Simulation summary

Co₂NiPd₂ (I4mm, tetragonal) by DFT-PBEsol -> density of states within about 0.2 eV of the Fermi level 1.120 states/eV per atom, spin polarisation near the Fermi level -62.80 %, largest spin moment on one atom 1.780 μB, orbital moment of the most magnetic element 0.077 μB, shear modulus (Hill average) 91.06 GPa, Young's modulus (Hill average) 239.9 GPa
Zr3Au2In (P4/mmm) by r²SCAN-L -> density of states within about 0.2 eV of the Fermi level 0.915 states/eV per atom
Al₃Ru₄Ta (P4/mmm, tetragonal) by DFT-HSE06 -> density of states within about 0.2 eV of the Fermi level 0.306 states/eV per atom, shear modulus (Hill average) 133.7 GPa, Young's modulus (Hill average) 339.5 GPa, elastic constant C11 437.3 GPa, elastic constant C12 152.8 GPa, elastic constant C13 142.6 GPa
zirconium triselenide (Cmcm, orthorhombic), at 3 GPa by rev-vdW-DF2 -> density of states within about 0.2 eV of the Fermi level 0.270 states/eV per atom
BaCu₂Sn₂Y (P3̄m1, trigonal) by DFT-HSE06 -> density of states within about 0.2 eV of the Fermi level 0.343 states/eV per atom
PbZnTe2 (R-3m), at 0.5 GPa by DFT-PBEsol -> density of states within about 0.2 eV of the Fermi level 0.227 states/eV per atom, mean Fermi velocity 6.133 10⁵ m/s
orthorhombic PdTi martensite, +1% uniaxial strain along [001] by rev-vdW-DF2 -> density of states within about 0.2 eV of the Fermi level 1.129 states/eV per atom, mean Fermi velocity 3.019 10⁵ m/s
D019 WIr3 (P63/mmc), +1.6% biaxial strain in the (11-20) plane by mBEEF -> density of states within about 0.2 eV of the Fermi level 0.537 states/eV per atom